Simulation summary

Formula & Case & Functional & Remark & Quadrupole coupling eQVzz/h of ⁶⁹Ga [MHz] & Net spin on the atom (in its Voronoi cell) [electrons] \\
\hline
wurtzite gallium nitride & iron dopant on a gallium site paired with a phosphorus dopant on a nitrogen site, charge +1, spin 2, about C3v symmetry, nucleus: Ga with 3 N at 1.92 to 1.93 Å and 1 P at 2.26 Å, 3.71 Å from the atom with the most spin, mean of 3 alike & PBEsol on HSE06 geometries & may be spin-contaminated & 17.9 & 0.019 \\